At the r2SCAN shifted to the HSE06 gap level, ZnSrAs2O7 in P21/c shows a long-wavelength index of refraction of 1.73, an ion-clamped dielectric constant of 3.00, a real part of the complex refractive index at 589 nm of 1.75, a long-wavelength birefringence of 0.027, a double refraction for 589 nm light of 0.028 and a reciprocal dispersive power of 52.